Calculations on interstitial Mo in GaAl7N8 in Cm (an ordered alloy) with HSE06 (remark: the guest may have taken a host atom's site) yield a r<sub>min</sub>(Mo–N), charge state q = +5 of 1.89 Å.
With HSE06, we obtain for Mo at an interstitial site in 2H-aluminium nitride a r<sub>min</sub>(Mo–N), charge state q = +3 of 2.04 Å, a r<sub>min</sub>(Mo–N), charge state q = +2 of 2.06 Å, a r<sub>min</sub>(Mo–N), charge state q = +1 of 2.18 Å and a r<sub>min</sub>(Mo–N), charge state q = 0 of 2.20 Å.